Calculated properties

Formula, Space group, Case, Method, Remark, Defect formation enthalpy ΔHf [eV]
Ga4Al4N7P, "Cm, monoclinic", "neutral Ga-on-Al antisite (site 4 of 4), 32 atoms per supercell, pure elements as reference", DFT (PBEsol), -, 1.7
Sr2Au4AgGa3, "C222, orthorhombic", "neutral Ag-on-Ga antisite (4-fold site), 30 atoms per supercell, pure elements as reference", PET-OMat-S (machine-learned potential), -, 0.2
Sr5Al5Sn, "P-6m2, hexagonal", "neutral missing Al atom (6-fold site), 44 atoms per supercell, pure elements as reference", DFT-LDA, doubtful: it includes the strain energy of another functional's geometry, 1.7
Bi2Sb2SeTe5, "C2/m, monoclinic", "neutral missing Sb atom, 40 atoms per supercell, pure elements as reference", rVV10, -, 2.0
Ta3Ru2Al, "P4/mmm, tetragonal", "neutral missing Al atom, 24 atoms per supercell, pure elements as reference", r2SCAN+D3(BJ), -, 3.1
Ba2MnS3, Pnma, "neutral Ba vacancy (10-fold site), 48-atom cell, from the pure elements", r2SCAN+rVV10, not the ground state; doubtful: it includes the strain energy of another functional's geometry, 6.7
Ti5Te4, "I4/m, tetragonal", "neutral missing Te atom, supercell of 27 atoms, under titanium-rich conditions", r2SCAN meta-GGA, -, 2.2
portlandite (CaH2O2), -, "neutral missing Ca atom, 45 atoms per supercell, pure elements as reference", DFT-LDA, doubtful: it includes the strain energy of another functional's geometry, 10.7